First-principles data

| Compound | Space group | Method | Remark | Magnetic moment [μB/atom] |
|---|---|---|---|---|
| TiPb3O5 | Pmc21, orthorhombic | r²SCAN | - | 0.00 |
| Tc4Mo18Nb3S47 | P3, trigonal | r²SCAN+rVV10 | the magnetic order is undecided | 0.04 |